Simulation summary

Q: What does HSE06 hybrid DFT give for substitutional nitrogen paired with substitutional boron in Ge (net spin 2 μB at charge -2 and 1 μB at charge -3) (remark: one charge is never the lowest (negative U); the spin is unsure; a lower electronic state was found; it has rearranged away from the named sites; the pair isn't bound at some charges; such values missed their lab check)?
A: The emission width at 0 K (hole capture at charge -3) is 0.13 eV.

Q: What does HSE06 ΔSCF on r2SCAN geometries give for a Zn atom (neighbours O at 1.84, 1.85 and 1.96 Å; nearest metal Zn at 2.96 Å; 2.01 Å from the defect) at an O vacancy (charge +2; the missing O was bonded to 1 Ga and 3 Zn; nearest metals Zn at 2.0 Å, Zn at 2.0 Å, Ga at 2.2 Å, Zn at 2.8 Å and Ga at 3.0 Å) in amorphous mixed oxide of indium, gallium and zinc in the atomic proportions 1:3:6 (remark: not checked against measurements; a learned potential made the glass; includes a lasting rearrangement of the glass; without the cell's charged background, about 0.2 eV higher per unit of positive charge)?
A: The core-level Zn 2p binding-energy shift (relative to its element's mean in the defect-free film) is 1.12 eV.

Task: estimate the ωB97X-D3(BJ) result for the oxidative addition reaction Co(CO)3 + CH4 → CoH(CH3)(CO)3 in the gas phase (remark: a species has a lower, rearranged form).
Answer: reaction entropy at 298 K and 1 bar -122.4 J/(mol K) and zero-point contribution to the reaction enthalpy -0.1 kJ/mol

Task: estimate the r2SCAN+rVV10//rev-vdW-DF2 result for the reaction Ni(CH2CHCH2)(Cp)* → Ni(CH2CHCH)(Cp)* + H* on Si-terminated NiSi2(111) precovered with 5.2 CH3 per nm² (1.15 nm² cell) (remark: the same calculation in rev-vdW-DF2 missed its lab check on clean surfaces' barriers; it binds differently on the clean surface).
Answer: energy of the transition state less that on the clean surface, both relative to the gas 0.99 eV

Q: What does r2SCAN+rVV10//rev-vdW-DF2 give for the elementary step SiF2* → SiF* + F* on the Si-terminated ZrSi2(021) surface, axes c < a < b (remark: the same calculation in rev-vdW-DF2 missed its lab check; the barrier may be too low, as DFT didn't follow the whole path)?
A: The activation barrier from the adsorbed reactant is 0.79 eV and the energy of the transition state relative to the gas-phase reactant is -1.78 eV.

Task: estimate the LAK on r2SCAN geometries result for a Zn atom (bonded to 4 O; 2.43 Å from the defect) at interstitial H (charge +1; as a hydroxyl; nearest metals Zn at 2.4 Å, In at 2.6 Å, In at 2.8 Å, In at 2.9 Å and In at 3.0 Å) in amorphous In-Zn-O with In:Zn = 2:1 (remark: such values missed their lab check; a learned potential made the glass; the structure isn't a minimum in HSE06).
Answer: quadrupole coupling C_Q of ⁶⁷Zn -18.2 MHz

Q: What does HSE06 ΔSCF give for a Si atom (bonded to 2 Si at 2.36 to 2.48 Å and 1 Ge at 2.39 Å; 2.1 Å from the defect's centre; 6.3 Å into the Si0.5Ge0.5 from the interface) at a Si vacancy (charge 0; 7.7 Å into the Si0.5Ge0.5 from the interface) in a stack of Si0.5Ge0.5 biaxially strained to match the underlying Si(001) substrate (remark: atoms' shifts narrowly missed their lab check; one small model of the interface; the frozen core made Si's shifts 12% too large in test molecules)?
A: The core-level Si 2p binding-energy shift (relative to the same atom without the defect) is 0.13 eV.

Task: estimate the rev-vdW-DF2 result for AlH(CH3) adsorbed on Al/Cu-terminated θ-CuAl2(101).
Answer: net Bader charge on the adsorbate 0.15 e, work function change on adsorption (one adsorbate per 1.41 nm²) -0.14 eV and highest harmonic wavenumber of the adsorbate 3021 cm-1

Q: What does r2SCAN with HSE06 band edges give for interstitial Ni in MgZn3Se4 (P-43m) (an ordered alloy, in the growth that favours it most, with chemical potentials relative to the elements of 0 eV for Ni) (remark: a lower state may be missing; not checked against measurements)?
A: The formation energy with Fermi level at valence band top (charge +2) is -0.07 eV, the formation energy with Fermi level at valence band top (charge +1) is 0.40 eV, the formation energy with Fermi level at valence band top (charge 0) is 1.92 eV, the formation energy with Fermi level at valence band top (charge -1) is 5.43 eV and the formation energy with Fermi level in mid gap is 1.72 eV.

Q: What does r2SCAN+rVV10//rev-vdW-DF2 give for the reaction SiCl4* → SiCl3* + Cl* on Ru/Si-terminated CsCl-type RuSi(110) precovered with 14.4 Si per nm² (0.97 nm² cell) (remark: the same calculation in rev-vdW-DF2 missed its lab check on clean surfaces' barriers; the surface itself rearranges; DFT didn't follow the whole path)?
A: The reverse activation barrier from the separately adsorbed products is 1.68 eV.

Q: What does r2SCAN meta-GGA give for an interstitial vanadium atom in ZrB2 (zirconium boride) (P6/mmm, No. 191)?
A: The Bader charge of V is 0.57 e, the magnetic moment of V is 0 μB, the relaxation volume is 21.4 Å³, the shortest V-Zr distance is 1.90 Å and the shortest V-B distance is 2.09 Å.

Q: What does r2SCAN+rVV10 give for the reaction Si-Si + HCl → Si-Cl + H-Si of one molecule with one Si-Si bond in SiOₓ glass (x = 1.75, simulated as Si40O70) (at one 2.35 Å bond picked for a low transition state, with the attacked Si bonded to 3 O and 1 Si, and the leaving Si to 3 O and 1 Si at angles of 105°, 112° and 116° to the bond, before the molecule comes) (remark: the glass is a bond-switching model)?
A: The Bader charge of the attacked Si is 2.47 e and the Bader charge of the leaving Si is 2.44 e.

Q: What does TASK give for Hf on Si's site near the interface of pseudomorphic Si0.75Ge0.25 on Si(001) (2.0 Å into the Si from interface 1, at a site bonded to 4 Si) (remark: one site in one model; shallow levels aren't counted)?
A: The stable charge across the gap of Si0.75Ge0.25 is 0.00 e.

Task: estimate the HSE06 on r2SCAN+rVV10 geometries result for O-deficient, Gd-doped monoclinic ZrO2 (P21/c), 12.5% of cation sites holding Gd and 3.12% of O sites empty for charge neutrality (clamped to the polar phase's (001) plane at 0% biaxial strain, in its own lowest orientation, one quasi-random Zr28Gd4O62 cell) (remark: not checked against measurements; a more distorted form of the stress-free polar phase is lower; 4f levels left out).
Answer: highest filled level relative to the polar Pca21 film's (aligned at the anions) -0.09 eV and lowest empty level relative to the polar Pca21 film's (aligned at the anions) 0.02 eV

Task: estimate the r2SCAN + T-matrix and Boltzmann transport result for an iridium dopant on a germanium site in zinc-blende GeSi (ordered model, neutral, 1 unpaired electron, 1e20 defects/cm³) (remark: this method missed its lab check; leaves out scattering by the defect's spin or reorientation; the real, disordered material conducts heat much less well).
Answer: lattice thermal conductivity at 300 K (free paths limited by boundaries to 20 nm) 7.19 W/(m K), lattice thermal conductivity at 300 K (free paths limited by boundaries to 100 nm) 13.3 W/(m K) and lattice thermal conductivity at 300 K (free paths limited by boundaries to 1000 nm) 19.6 W/(m K)

Q: What does rev-vdW-DF2 give for the band of the Si-O stretch of OH bonded to Si (mixed with the bend of OH bonded to Si; motion of the slab's own bonds; the lower in wavenumber of 2 such; 2 modes per cell) at the reacting site before the step O-SiMe3* + ZrCp(NMe2)3 → O-Zr(C5H5)(NMe2)2* + SiMe3(NMe2) (earlier: SiMe3(NMe2) binds at O-H and loses NMe2 as HNMe2) on α-cristobalite SiO2(101) slab bearing 4.9 single silanols (≡Si-OH) per square nanometer of surface (1.6 nm² cell) (remark: not checked against measurements)?
A: The infrared intensity (per cell, field normal to the surface) is 180 km/mol.

Task: estimate the HSE06 on r2SCAN geometries result for an O atom (bonded to 1 Ga and 3 Zn; 2.81 Å from the defect) at interstitial H (charge +1; as a hydroxyl; nearest metals Ga at 2.4 Å, Zn at 2.6 Å, Zn at 2.7 Å, In at 2.7 Å and Ga at 3.0 Å) in amorphous mixed oxide of indium, gallium and zinc in the atomic proportions 2:1:3 (remark: such values missed their lab check; a learned potential made the glass).
Answer: quadrupole coupling C_Q of ¹⁷O -3.63 MHz

Q: What does HSE06 hybrid DFT give for an antimony dopant on a gallium site in GaAs (gallium arsenide) (in its lowest form at each charge)?
A: The change in formation energy at a hydrostatic volume change of -1.5% (charge +1, Fermi level at the valence band top) is 123 meV, the change in formation energy at a hydrostatic volume change of +1.5% (charge +1, Fermi level at the valence band top) is -118 meV, the change in formation energy at -2% biaxial strain in the (001) plane (charge +1, Fermi level at the valence band top) is 259 meV, the change in formation energy at +2% biaxial strain in the (001) plane (charge +1, Fermi level at the valence band top) is -53 meV, the change in formation energy at -1% strain under uniaxial stress along [110] (charge +1, Fermi level at the valence band top) is 98 meV and the change in formation energy at +1% strain under uniaxial stress along [110] (charge +1, Fermi level at the valence band top) is -19 meV.

Task: estimate the RPBE//rev-vdW-DF2 result for AlI3 adsorbed on Al/Sc-terminated Al3Sc(111) precovered with 2.5 acac per nm² (2.03 nm² cell, acac: acetylacetonate) (remark: the same calculation in rev-vdW-DF2 missed its lab check on clean surfaces; the layer rearranges into a higher form than its reference, and a lower one may exist; an adsorbed state may be short-lived; the clean surface's cell may differ in width).
Answer: change in adsorption energy from the clean surface (positive if weaker) 2.29 eV

Q: What does DFT-LDA give for an uncharged 180° domain wall in an SnS-type monolayer of PbGeTe2 (Ge and Te above, Pb and Te below) (started on a row with a lower metal, two walls per 10 cells) (remark: not checked against measurements; the wall may be at a saddle, and functionals differ widely)?
A: The wall energy (negative if stripes are preferred) is 26.32 meV/Å, the wall width (from the steepest gradient between rows) is 7.0 Å and the peak polar displacement between the walls as a share of the uniform layer's is 0.99.

Q: What does DFT-LDA give for polar orthorhombic (Pca21) Hf0.5Zr0.5O2 with La on 6.25% of the cation sites, Y on 6.25% of the cation sites and compensating vacancies on 3.12% of the O sites (stress-free, one quasi-random Hf14Zr14La2Y2O62 cell, single domain, axis 1 the long one and 3 along the polarization as counted from fluorite) (remark: not checked against measurements)?
A: The elastic constant C44 is 72 GPa, the elastic constant C55 is 70 GPa and the elastic constant C66 is 97 GPa.

Task: estimate the HSE06 hybrid DFT result for a zirconium dopant on an aluminum site paired with a scandium dopant on an aluminum site in AlN (aluminum nitride) (charge 0, spin 1/2, about C1 symmetry, nucleus: N with 3 Al at 1.86 to 1.89 Å and 1 Zr at 2.12 Å, 2.12 Å from the atom with the most spin).
Answer: net p spin on the atom (in its PAW sphere) 0.018 electrons

Q: What does rev-vdW-DF2 give for solid Ga(C8H14NO)(NMe2)2 (C8H14NO has SMILES CC([O-])=CC(C)=NC(C)C) (molecular crystal, space group P21/c, 4 formula units per primitive cell) (remark: this method missed its lab check on differences between like compounds)?
A: The change in zero-point energy on sublimation is -5.9 kJ/mol.

Task: estimate the PBEsol + Landauer transport result for the L10 TiAl(101) / 2.9 O atoms per nm² / L10 TiAl(101) junction (listed from the bottom up, close-packed rows parallel, the two leads aligned) (remark: the same calculation in r2SCAN missed its lab check on sharp joins of pure metals; an idealized interface; its magnetic state is unsure).
Answer: specific resistance of one spin channel alone (spin up) 3.36 fΩ m² and specific resistance of one spin channel alone (spin down) 3.36 fΩ m²